Task: estimate the MVS result for a (001) thin film of Ba2PdGa2 (around 11 Å in thickness, indices relative to the ordered structure's axes, outermost Ga exchanged for Al).
Answer: density of states within about 0.2 eV of the Fermi energy 0.765 states/eV per atom

Task: estimate the TASK result for a (110)-oriented surface of cubic Ta3Ru (space group No. 225) (film 6.8 angstroms in thickness).
Answer: density of states within about 0.2 eV of the Fermi energy 0.882 states/eV per atom

Task: estimate the r2SCAN result for a (100)-oriented surface of tetragonal ordered LaSe0.8S0.2 (space group No. 139) (film 4.2 angstroms in thickness).
Answer: density of states within about 0.2 eV of the Fermi energy 1.521 states/eV per atom

Task: estimate the PBEsol result for a (100)-oriented surface of tetragonal SrIr2Si2 (space group No. 129) (film 6.2 angstroms in thickness).
Answer: density of states within about 0.2 eV of the Fermi energy 0.476 states/eV per atom

Task: estimate the HISS result for a (010)-oriented surface of monoclinic Ca3YZr2N6 (space group No. 12) (film 10.0 angstroms in thickness).
Answer: density of states within about 0.2 eV of the Fermi energy 0.354 states/eV per atom

Task: estimate the HSEsol result for a (110)-oriented surface of cubic MgPtCuIn (space group No. 216) (film 9.0 angstroms in thickness) (remark: doubtful).
Answer: density of states within about 0.2 eV of the Fermi energy 0.221 states/eV per atom

Task: estimate the r²SCAN+D3(BJ) result for a sheet of SnTiNb2S8 (space group C2) (1 layer).
Answer: density of states within about 0.2 eV of the Fermi energy 0.408 states/eV per atom

Q: What does PBEsol give for a (100)-oriented surface of tetragonal Au7CuAl2 (space group No. 139) (film 6.2 angstroms in thickness) (remark: doubtful)?
A: The density of states within about 0.2 eV of the Fermi energy is 0.341 states/eV per atom.

Q: What does r2SCAN give for a (110)-oriented surface of tetragonal Sc5NiAg4 (space group No. 123) (film 4.6 angstroms in thickness)?
A: The density of states within about 0.2 eV of the Fermi energy is 1.000 states/eV per atom.

Task: estimate the SG4 result for tetragonal Sc2Zn2Al (space group No. 127) (remark: doubtful).
Answer: density of states within about 0.2 eV of the Fermi energy 0.647 states/eV per atom

Task: estimate the PBEsol result for orthorhombic ordered ZnGa1.5Al1.5 (space group No. 71) (remark: doubtful).
Answer: density of states within about 0.2 eV of the Fermi energy 0.329 states/eV per atom

Q: What does r²SCAN+rVV10 give for a (110)-oriented surface of tetragonal V4CrCo (space group No. 123) (film 6.1 angstroms in thickness) (remark: doubtful)?
A: The density of states within about 0.2 eV of the Fermi energy is 0.856 states/eV per atom, the spin polarization P close to the Fermi level is 10.29 % and the largest on-site spin moment is 2.657 Bohr magnetons.

Task: estimate the PBEsol result for a (110)-oriented surface of orthorhombic TiWB2 (space group No. 38) (film 6.6 angstroms in thickness).
Answer: density of states within about 0.2 eV of the Fermi energy 0.437 states/eV per atom

Task: estimate the r2SCAN result for a (010)-oriented surface of monoclinic TiNiAl6 (space group No. 12) (film 7.8 angstroms in thickness).
Answer: density of states within about 0.2 eV of the Fermi energy 0.601 states/eV per atom

Task: estimate the r²SCAN+rVV10 result for RuPt (space group P4/mmm).
Answer: density of states within about 0.2 eV of the Fermi energy 1.328 states/eV per atom and average electron speed at the Fermi level 4.888 10⁵ m/s

Q: What does rVV10 give for a 2D sheet of rhombohedral NiSeS (space group No. 166) (2-layer)?
A: The density of states within about 0.2 eV of the Fermi energy is 0.511 states/eV per atom.

Q: What does HISS+SOC give for trigonal TaMoAs2 (space group No. 164)?
A: The density of states within about 0.2 eV of the Fermi energy is 0.358 states/eV per atom and the average electron speed at the Fermi level is 5.527 10⁵ m/s.

Q: What does r2SCAN give for the (10-10) surface of CaCu2Si (space group P63/mmc) (10.5 Å film) (remark: doubtful)?
A: The density of states within about 0.2 eV of the Fermi energy is 0.431 states/eV per atom.

Task: estimate the HSE06 result for a (001)-oriented surface of tetragonal Hf5C4N (space group No. 87) (film 6.9 angstroms in thickness).
Answer: density of states within about 0.2 eV of the Fermi energy 0.124 states/eV per atom

Task: estimate the LDA result for the (110) surface of LiMgPdSn (space group F-43m) (9.1 Å film).
Answer: density of states within about 0.2 eV of the Fermi energy 0.335 states/eV per atom

Q: What does vdW-DF2 give for a (010)-oriented surface of orthorhombic HfCoSi (space group No. 62) (film 5.7 angstroms in thickness)?
A: The density of states within about 0.2 eV of the Fermi energy is 0.761 states/eV per atom.

Task: estimate the HSE06 result for a (010)-oriented surface of orthorhombic La2YRhPd2Sn3 (space group No. 38) (film 13.1 angstroms in thickness).
Answer: density of states within about 0.2 eV of the Fermi energy 0.362 states/eV per atom

Q: What does PBEsol give for a (10-10)-oriented surface of trigonal Pd2AgSn2 (space group No. 164) (film 3.9 angstroms in thickness)?
A: The density of states within about 0.2 eV of the Fermi energy is 0.545 states/eV per atom.

Task: estimate the HSE06 result for a (001)-oriented surface of orthorhombic Ca3MgIn (space group No. 63) (film 10.9 angstroms in thickness).
Answer: density of states within about 0.2 eV of the Fermi energy 0.490 states/eV per atom

Q: What does r2SCAN give for the (100) surface of Ni2ZrGe2 (space group P4/nmm) (7.6 Å film)?
A: The density of states within about 0.2 eV of the Fermi energy is 0.656 states/eV per atom.

Q: What does r²SCAN+rVV10 give for B2 ScAg (space group No. 221)?
A: The density of states within about 0.2 eV of the Fermi energy is 0.707 states/eV per atom and the average electron speed at the Fermi level is 5.296 10⁵ m/s.

Q: What does r2SCAN give for a (001) thin film of Au3Ag6In2 (around 10 Å in thickness, indices relative to the ordered structure's axes, outermost Ag exchanged for Bi) (remark: doubtful)?
A: The density of states within about 0.2 eV of the Fermi energy is 0.296 states/eV per atom.

Q: What does HSEsol give for a (001)-oriented surface of monoclinic Rh5NiIn6 (space group No. 10) (film 6.8 angstroms in thickness)?
A: The density of states within about 0.2 eV of the Fermi energy is 0.325 states/eV per atom.

Q: What does PBEsol give for Nb5Ir4Pd (space group P4/mmm)?
A: The density of states within about 0.2 eV of the Fermi energy is 0.813 states/eV per atom.

Q: What does r2SCAN give for the (11-20) surface of Ag3Cu (space group R-3m) (4.2 Å film)?
A: The density of states within about 0.2 eV of the Fermi energy is 0.283 states/eV per atom.

Q: What does r2SCAN give for Co3Ni (space group P63/mmc)?
A: The density of states within about 0.2 eV of the Fermi energy is 0.548 states/eV per atom, the spin polarization P close to the Fermi level is -55.97 % and the largest on-site spin moment is 1.851 Bohr magnetons.

Q: What does r2SCAN give for a (110)-oriented surface of cubic MgScPtAu (space group No. 216) (film 11.5 angstroms in thickness)?
A: The density of states within about 0.2 eV of the Fermi energy is 0.580 states/eV per atom.